[r²SCAN] Ag7Sn (space group Fm-3m), neutral Ag vacancy (next to 10 Ag and 2 Sn), 32-atom cell: electronic density of states near the Fermi level (within about 0.4 eV) = 0.280 states/eV per atom
[HSE06+D3] Sn3GeSSe7 (space group Cm, no. 8): average interlayer spacing = 6.304 Å
[PBEsol] fergusonite LaNbO4 (space group C2/c), (110) surface, 9.8 Å film: VBM depth below vacuum = 4.97 eV
[LDA] Al5GaN6 (space group Amm2, no. 38), neutral vacancy on the N sublattice (V_N) (site 5 of 6), 48-atom supercell, referenced to the pure elements (remark: doubtful: it includes the strain energy of another functional's geometry): defect formation energy = 6.20 eV